Calculated properties

compound, system, method, remark, log10(R_Co(0001)/R_SiO2) for uptake at 150 °C
bare Co(0001) versus amorphous SiO2 with 4.1 OH per nm², "initial uptake of tricarbonyl(trimethylenemethane)ruthenium after the inhibitor ethanol (100 Pa; a full layer wherever it stays), precursor at 10 Pa", transition-state theory on r2SCAN+rVV10 (no better than guessing on published processes), "this method missed its lab check on sticking probabilities; first steps on ideal surfaces, not a film's selectivity; one patch of a glass that a learned potential made; the reference surface relaxed to a lower form; the slab has a lower form; this approach missed its lab check on selectivity; uptake on Co(0001) is rough", -8.6